compound, symmetry, case, theory, remark, result
monoclinic hafnium dioxide, P21/c, "(Ba_Hf–V_O) defect complex, O sublattice position coordinated by 3 Hf atoms, mean separation 2.08 Å, total spin magnetization 0 μB (charge state 0), 1 μB (charge state -1)", HSE06 hybrid DFT, such energies were too low in their lab check, vertical photoionization energy (electron release from charge -1) 2.33 eV
amorphous In-Ga-Zn oxide (In:Ga:Zn = 1:2:1), -, "O atom (bonded to 2 In and 1 Ga; 3.82 Å from the defect) at interstitial H (charge -1; as a hydroxyl; nearest metals In at 2.7 Å, In at 2.9 Å, Ga at 3.1 Å, Ga at 3.2 Å and In at 3.2 Å)", r2SCAN meta-GGA, "such values missed their lab check; a learned potential made the glass; metals trap two of the electrons, and in HSE06 such forms are almost never as stable as charge +1; includes a lasting rearrangement of the glass", quadrupole coupling C_Q of ¹⁷O 3.70 MHz; field-gradient asymmetry η 0.27
Mo-site-doped 2H-MoTe2 (P63/mmc) with an atomic ratio Ta/(Mo + Ta) of 4.17% (5.4×10²⁰ cm⁻³), -, "layered bulk, periodic dopants (q = 0), undoped r2SCAN+rVV10 cell, w/o SOC", HSE06 on r²SCAN+rVV10 geometries, this method missed its lab check; the sampled k-points may miss some valleys, optical effective mass (undoped host with as many holes in jellium) 1.09 m_e; unscreened plasma energy (undoped host with as many holes in jellium) 0.828 eV
SiH2Cl2(a) → SiH2Cl(a) + Cl(a) on Si-terminated Mo3Si(110) predosed to a coverage of 17.7 Mo atoms/nm², -, supercell area of 1.35 nm², r²SCAN+rVV10//rev-vdW-DF2, the same calculation in rev-vdW-DF2 missed its lab check on clean surfaces' barriers; an adsorbed state may be short-lived; it may split as it lands; a reactant or product has no intact minimum; further bonds break past the saddle, activation barrier from the adsorbed reactant 0.05 eV
HfZrO4 (HZO), Pc, "N_i defect, total magnetization (μB): 0 for q = +3, 1 for q = +2, metastable minimum for q = +3", r2SCAN meta-GGA, a lower electronic state was found; such energies were too low in their lab check, vertical emission energy if radiative (electron capture at charge +3) 2.77 eV
reaction Ru(EtCp)2* → Ru(cyclo[C(CHCH3)CHCHCHCH])(EtCp)* + H* on Al-terminated RuAl(100) precovered with 1.9 CH3CH(CH2)CH3 per nm², -, supercell area of 1.61 nm², harmonic transition-state theory on rev-vdW-DF2, "this method missed its lab check on clean surfaces' barriers; may be too fast, as any rise to the separated fragments isn't counted", log10 of the forward rate constant in s⁻¹ (200 °C) 0.8; log10 of the forward rate constant in s⁻¹ (300 °C) 2.8; log10 of the forward rate constant in s⁻¹ (400 °C) 4.2
reaction Pt(CH3)2(CO)2(g) + chd(g) → Pt(s) + C6H6(g) + 2 CO(g) + 2 CH4(g), -, "chd: 1,3-cyclohexadiene", CCSD(T) with measured sublimation enthalpies, -, reaction enthalpy at 298 K -1.66 eV
"amorphous mixed oxide of indium, gallium and zinc in the atomic proportions 4:2:3", -, "O atom (neighbours In at 2.10 Å (which has 5 O), In at 2.15 Å (5 O), In at 2.21 Å (5 O), In at 2.52 Å (6 O); 2.56 Å from the defect) at an O vacancy (charge 0; the missing O was bonded to 3 In; nearest metals In at 1.5 Å, In at 2.1 Å, In at 2.5 Å, Zn at 2.8 Å and Zn at 3.3 Å)", r²SCAN with a full core hole, such values missed their lab check; a learned potential made the glass, shift of the onset of the O K-edge absorption (relative to the same atom without the defect) -0.56 eV; shift of the centroid of the O K-edge absorption (relative to the same atom without the defect) 0.02 eV